DFT results

With r²SCAN, we obtain for MnPdGe in P-62m a shear elastic modulus of 36 GPa and a Young modulus of 98 GPa.

Calculations on monoclinic perovskite BiMnO$_{3}$ in #15 with r2SCAN+rVV10 yield a bulk modulus B of 134 GPa.

With a hydrogen-like model (on r2SCAN's band mass), we obtain for Cl on O's site in bixbyite In2O3 in Ia-3 (remark: a hydrogen-like estimate) a HSE06 donor charge transition level below the conduction band minimum of 0.03 eV and a HSE06 energy separation between the deepest defect level and the nearest band edge of 0.03 eV.

With r²SCAN, we obtain for Ti$_{3}$Si in #63 a shear elastic modulus of 61 GPa and a Young modulus of 159 GPa.

With r2SCAN+D4, we obtain for W2O3I4 in C2/m (remark: the magnetic order is undecided) a magnetic moment per atom of 0.0 Bohr magnetons per atom.

Calculations on the (101) surface of CrB-type ScSi in Cmcm with r2SCAN+rVV10 yield a vacuum work function of 4.1 eV.

Calculations on BeGeN$_{2}$ in #33 with an optimally tuned hybrid (PBE-based, with a spin-orbit correction) yield a theoretical lowest direct band gap minus fundamental band gap from the optimally tuned hybrid of 0.00 eV.

With r2SCAN+U, we obtain for CaLaFeMoO$_{6}$ in #7 a density of 5.82 g/cm^3 and an E$_{hull}$ (compound itself excluded from the hull) of 17 meV per atom.

With G0W0@r2SCAN (with r2SCAN's spin-orbit coupling added), we obtain for Hg$_{2}$BeTe$_{3}$ in #36 a theoretical G0W0+SOC direct band gap of 1.10 eV and a theoretical E$_{g}$,dir − E$_{g}$ (G0W0+SOC) of 0.00 eV.

Calculations on α-LiFeO2-type LiInO$_{2}$ with the study of doping limits (r2SCAN, against HSE06's band edges) yield an E$_{CBM}$ − E$_{pin}$ for n-type doping of -0.04 eV and a p-type Fermi-level pinning energy above the valence-band maximum of 1.29 eV.

With r2SCAN+rVV10, we obtain for InGaBr$_{4}$ in #13 an E$_{f}$ of -0.9 eV atom⁻¹.

Calculations on LiCuInGaTe$_{4}$(1 0 1) surface in #82 with r2SCAN+rVV10 yield a specific surface energy of 0.5 J/m^2.

With r²SCAN, we obtain for Sc$_{2}$Rh$_{6}$P in #225 a magnetic moment per atom of 0.0 Bohr magnetons per atom.

With HSE, we obtain for Y$_{2}$AlTe in #63 a theoretical E$_{g}$ of 0.0 eV.

Calculations on Sr$_{3}$GaO in #221 with r²SCAN yield a theoretical E$_{g}$ of 0.0 eV.

Calculations on ZnW2O6 in Pmn21 with r2SCAN+U yield an average volume per atom of 12 Å³/atom.

Calculations on Mg$_{3}$In$_{2}$Se$_{6}$ in #146 with TASK yield an excess of the minimum direct energy gap over E$_{g}$ (DFT, TASK functional) of 0.00 eV.

With r2SCAN+rVV10, we obtain for the (010) surface of SiBr2Cl2 in P21/c a specific surface energy of 0.1 J/m^2.

With r2SCAN+rVV10, we obtain for CaPtGa$_{4}$ in #63 a magnetic moment per atom of 0.0 Bohr magnetons per atom.

With r²SCAN, we obtain for MgRhSn$_{4}$ in #140 a shear elastic modulus of 24 GPa and a Young modulus of 65 GPa.

With the RPA on parting layers (on PBEsol's orbitals, with optB86b-vdW's spacing and relaxation), we obtain for Ge$_{2}$Se$_{3}$ in #162 a RPA interlayer binding energy of 13.8 meV Å⁻².

With GGA-PBEsol, we obtain for Co$_{2}$Ge in #62 an average volume per atom of 11 Å³/atom.

Calculations on the (0 1 0) surface of Cu$_{2}$VO$_{3}$(AsO$_{4}$) in #8 with r2SCAN+U yield a valence band maximum below the vacuum level of 7.9 eV.

With r²SCAN, we obtain for CeAgCd in #194 an average volume per atom of 24 Å³/atom.